Calculated properties

Formula, Functional, Minimum adatom–Cu distance in the ground-state adsorption geometry [Å], "Perpendicular height over the clean surface's highest atom, in the most favorable site [Å]", Bader charge q in the most favorable site [e], "Adatom local spin magnetic moment, magnitude, by Hirshfeld analysis at the energetically most favourable site [μ_B]"
a single Nb adatom on Cu(111), r2SCAN+rVV10, 2.49, 1.97, 0.65, 2.87